Calculated properties

| formula | symmetry | functional | average distance from Co to its 8 nearest neighbors [Å] | average distance from Cu to its 8 nearest neighbors [Å] |
|---|---|---|---|---|
| Co2CuAl3 | C2/m | DFT (PBEsol) | 2.477 | 2.493 |